DFT results

Within r2SCAN+D3(BJ), MgSiO₃ post-perovskite (uniaxially strained by +2.4% along [100]) is found to have a me* of 0.39 mₑ. Within HSE06, monoclinic FeLa₂MgO₆ [No. 12] (under an applied pressure of 2 GPa) is found to have a total magnetic moment per atom of 0.20 μB per atom. rhombohedral ZrAl₂PbO₆ [No. 155] was studied in r2SCAN, where its hole eff. mass (directional harmonic avg.) equals 1.289 mₑ. C7H5N [Pc] was studied in LDA (remark: doubtful), where its hole eff. mass (directional harmonic avg.) equals 2.777 mₑ.